Computed values

Task: estimate the r2SCAN meta-GGA result for As5Hf4Li3 (space group P-3m1, No. 164).
Answer: modulus of rigidity (G) 63 GPa and modulus of elasticity 155 GPa

Task: estimate the r²SCAN+U result for Ba2MnO6Ti (space group Fm-3m, No. 225).
Answer: modulus of rigidity (G) 119 GPa and modulus of elasticity 291 GPa

Q: What does r2SCAN meta-GGA give for B4C3Mo3Re2 (space group P-6m2, No. 187)?
A: The modulus of rigidity (G) is 264.1 GPa and the modulus of elasticity is 635 GPa.

Task: estimate the r²SCAN+rVV10 result for V2O5 (space group P21/m).
Answer: modulus of rigidity (G) 29 GPa and modulus of elasticity 74 GPa

Q: What does r2SCAN meta-GGA give for GdAl2 (space group Fd-3m)?
A: The modulus of rigidity (G) is 68.5 GPa and the modulus of elasticity is 161 GPa.

Task: estimate the r2SCAN meta-GGA result for ZrV2Be2B2 (space group Cmmm).
Answer: modulus of rigidity (G) 117 GPa and modulus of elasticity 286 GPa

Task: estimate the r²SCAN+rVV10 result for Tl3GaTe4 (space group I-42m).
Answer: modulus of rigidity (G) 15 GPa and modulus of elasticity 37 GPa

Task: estimate the r2SCAN meta-GGA result for AuCa (space group Cmcm, No. 63).
Answer: modulus of rigidity (G) 20 GPa and modulus of elasticity 53 GPa